Computed values

| formula | space group | system | theory | remark | result |
|---|---|---|---|---|---|
| orthorhombic TiSi | Pnma, orthorhombic | mode I cleavage on (100), FeB structure type (axes b < c < a), 0.96 Å gap between the cut planes, Ti termination on both surfaces | RPBE on rescaled r²SCAN geometries | not checked against measurements | work of cleavage into two relaxed (1×1) surfaces 4.29 J/m²; rigid W_sep (both faces together, unrelaxed) 4.88 J/m²; peak cohesive stress in unrelaxed cleavage, approximated by the stress at r2SCAN's peak-stress opening 27.9 GPa |
| Cu | Fm-3m | cleavage through a sheet of Mn on Cu sites in the (111) plane, 6.03 Mn per nm² or 1 per 3 primitive cells of the plane, neutral cell, cut between atomic planes 2.06 Å apart | RPBE on rescaled r²SCAN geometries | not checked against measurements | relaxed work of separation W_sep (both surfaces combined) 2.31 J/m² |
| tetragonal ZrAl3 | I4/mmm, tetragonal | mode I cleavage on (001), D0₂₃, 2.14 Å interlayer spacing across the cleavage plane, terminations of 1 Al and 2 Al per cell | r²SCAN+rVV10 on r²SCAN geometries | not checked against measurements; r2SCAN probably overstates the clean faces' magnetism | work of cleavage into two relaxed (1×1) surfaces 3.73 J/m²; rigid W_sep (both faces together, unrelaxed) 3.80 J/m²; peak cohesive stress in unrelaxed cleavage, approximated by the stress at r2SCAN's peak-stress opening 21.8 GPa |
| cubic CuBe | Pm-3m, cubic | mode I cleavage on (100), complementary Cu- and Be-terminated surfaces, initial interplanar distance 1.34 Å at the cleavage plane | RPBE on rescaled r²SCAN geometries | not checked against measurements | work of cleavage into two relaxed (1×1) surfaces 3.44 J/m²; rigid W_sep (both faces together, unrelaxed) 3.62 J/m²; peak cohesive stress in unrelaxed cleavage, approximated by the stress at r2SCAN's peak-stress opening 22.0 GPa |
| hexagonal Cd | P63/mmc, hexagonal | mode I cleavage on (10-10), split where the atomic layer spacing is 1.71 Å | RPBE on rescaled r²SCAN geometries | not checked against measurements; may depend on the slab's thickness | work of cleavage into two relaxed (1×1) surfaces 0.566 J/m² |
| hexagonal Ru | P63/mmc, hexagonal | decohesion at a (0001) layer of cadmium atoms substituting for ruthenium, Cd areal density 3.95 nm⁻², i.e. 1 per 4 in-plane primitive cells, uncharged cell, interlayer spacing 2.13 Å at the cut | DFT (r2SCAN) | not checked against measurements; r2SCAN probably overstates the clean faces' magnetism | relaxed work of separation W_sep (both surfaces combined) 4.26 J/m² |